the third transition state in the aqueous oxidation of the Si-Si bond of Si(OH)3-SiH(SiH3)2 (a cluster model of silicon) by peracetic acid, 3 further explicit waters, etchant at 1 mol/L, multistep oxidation; at this point: Si-O forms, Si-Si breaks, O-O breaks and H transfer / B3LYP-D4/C-PCM / length of the Si–Si bond to the leaving group: 2.433 Å / unsigned wavenumber of the imaginary mode: 425 1/cm
bare rutile TiO2(110), C atom (in C2H6Al; bonded to 3 H and Al; C-Al 1.98 Å) of the adsorbed product of the step AlMe3 → AlMe2* + Me*, coverage 0.87 per nm² / PBEsol ΔSCF on r²SCAN+rVV10 geometries (remark: not checked against measurements; the product may have lower forms) / shift in C 1s binding energy from that of C bonded to 3 H and Al in gaseous trimethylaluminum (TMA): -0.80 eV
V_Si near the Al2O3/Si(001) interface, 1.8 Å into the Si from interface 2, the lower (001) face of Si against Al2O3, at a site bonded to 4 Si / DFT-HSE06 (remark: one site in one model; the carrier is trapped on other atoms nearby; this method missed its lab check) / isotropic hyperfine coupling constant A_iso of the 29Si nucleus with the most spin density, charge state -1: -240.2 MHz
adsorbate-free Ru (0001) facet, C atom (bonded to 2 H, N and C; one of 4 alike) of intact adsorbed SiH2(NEt2)2, θ = 0.63 nm⁻² / r²SCAN ΔSCF on r²SCAN+rVV10 geometries (remark: not checked against measurements; at best metastable, as a reacted form is lower) / core-level C 1s binding-energy shift (relative to C bonded to 2 H, N and C in gaseous SiH2(NEt2)2, after adding the adsorbate-free surface's work function): -0.96 eV / initial-state part of the C 1s shift (relative to C bonded to 2 H, N and C in gaseous SiH2(NEt2)2, after adding the adsorbate-free surface's work function): 1.60 eV / final-state (screening) part of the C 1s shift (relative to C bonded to 2 H, N and C in gaseous SiH2(NEt2)2, after adding the adsorbate-free surface's work function): -2.56 eV